{"formula": "diamond cubic elemental silicon", "sg": "Fd-3m", "case": "substitutional aluminum dopant complexed with a carbon interstitial defect (Al_Si–C_i), charge 0, C2v symmetry, local vibrational mode: the 3rd highest of 3", "xc": "PBEsol at r2SCAN's lattice", "harmonic wavenumber for a supercell of 64 lattice sites with single-k-point sampling [cm⁻¹]": 517}
{"formula": "alpha-cristobalite SiO2 (101) surface carrying 4.9 × 10¹⁴ single silanols/cm²", "case": "band of the antisymmetric deformation of CH3 bonded to Ga (4 modes per cell) at the reacting site after the step O-H* + GaMe3 → O-GaMe2* + CH4, A_cell = 1.6 nm²", "xc": "DFT (PBEsol)", "remark": "such values missed their lab check in r2SCAN+rVV10; the product may have lower forms", "mean harmonic wavenumber weighted by IR intensity [cm⁻¹]": 1382}